Calculated properties

formula  symmetry  case  method  result
HfAsBi  P4/nmm, tetragonal  -  RPA@r²SCAN  energy of formation -0.25 eV/atom
ordered MgSe0.5Te0.5  I-42d, tetragonal  +2.4% biaxial strain parallel to (001), zero out-of-plane strain  mTASK  calculated smallest direct gap 5.026 eV